Q: What does hybrid DFT (HSE06) give for orthorhombic AgBiO2 in Pca21?
A: The theoretical direct band gap is 2.03 eV.